DFT results

| formula | space group | system | theory | remark | calculated band gap [eV] |
|---|---|---|---|---|---|
| CdHgMg2Te6Zn2 | P2 | -1.2% biaxial strain in the (001) plane | r²SCAN | - | 0.85 |
| C2GeSi5 | Pmm2 | +2.4% uniaxial strain along [100] | HSE | doubtful | 0.28 |
| ZnPd2Si2 | C2/m | - | r²SCAN | - | 0.00 |
| GeIrMoSi | P4mm | - | HSE | - | 0.00 |
| GaRu5 | Cmmm | on the lattice of Fe5Ga | HSE | - | 0.00 |
| NaLiMgSe2 | P3m1 | on the lattice of NaLiMgS2 | ωB97X | - | 8.35 |
| CN2Nb3 | Cm | - | TPSS | - | 0.00 |
| LaS3Se2TeTl3Y2 | Cm | - | r²SCAN | - | 1.80 |
| BaCd2PtSi | I4mm | - | r²SCAN | - | 0.00 |
| Ga8Sb7P | F-43m | - | HSE | - | 0.33 |
| Heusler TiRu2Al | Fm-3m | - | HSEsol+SOC | - | 0.00 |
| CrRh | Pmma | - | r²SCAN+rVV10 | - | 0.00 |
| GePb3Se4 | R-3m | - | LC-ωPBE | - | 4.87 |
| Ga2Al2P3As | P3m1 | - | LDA (VWN) | - | 1.04 |
| Sc4PSe3 | Pm-3m | +2% biaxial strain in the (111) plane, other dimensions held | HSE | - | 0.00 |
| C6MgN6O6Sr2 | R-3 | - | r²SCAN | - | 4.80 |